Calculated properties

We ran r2SCAN on a neutral hydrogen interstitial defect (H_i) in Ti6Co5 [Cmmm, #65] (33-atom cell) and found that its D(E) averaged from about 0.4 eV below to about 0.4 eV above E_F is 0.719 states/eV per atom and its spin polarization near E_F is 43.90 %.
When a neutral oxygen interstitial defect (O_i) in PtPd4Ni4 [I4/mmm, #139] (27-atom cell) is calculated with HSE06 (remark: doubtful: the run may have ended in a false, metastable or unconverged electronic or spin state), the D(E) averaged from about 0.4 eV below to about 0.4 eV above E_F is 0.298 states/eV per atom, the spin polarization near E_F is -37.64 %, the total spin magnetic moment of the cell is 17.77 μB and the largest local magnetic moment (spin contribution) is 1.390 μB.
When the (100) surface of bismuth orthophosphate (BiPO4) [Cmcm, #63] (7.0 Å film) is calculated with PBEsol+D3(BJ) (remark: doubtful: it includes the strain energy of another functional's geometry), the surface energy is 0.67 J/m^2.
When a neutral sulfur-on-selenium antisite (SSe) in Na2Ga2O2SSe [Pm, #6] (32-atom cell, from the pure elements) is calculated with PBEsol, the ΔE_f is -0.37 eV.